{"formula": "PtNiGe2", "sg": "Pm", "case": "-1.2% biaxial strain in the (100) plane", "xc": "PBEsol", "near-Fermi-level density of states (DOS, window half-width ≈ 0.4 eV) [states/eV per atom]": 0.320, "E(ε) − E(0) [meV atom⁻¹]": 3.212, "⟨σ∥⟩ (tension positive) [GPa]": -2.848}
{"formula": "coesite (SiO2)", "case": "under biaxial strain of +1.6% in the (010) plane, other dimensions fixed", "xc": "Vashishta (force field)", "E(ε) − E(0) [meV atom⁻¹]": 1.919, "⟨σ∥⟩ (tension positive) [GPa]": 1.597}